Simulation summary

We ran DFT (PBEsol) on AlGa<sub>3</sub>Se<sub>6</sub> (No. 8) (remark: doubtful) and found that its m<sub>e</sub>* is 0.20 m₀. We ran BEEF-vdW on Sn2Pb3S2Te3 (Cm) and found that its hole eff. mass (directional harmonic avg.) is 0.186 m₀.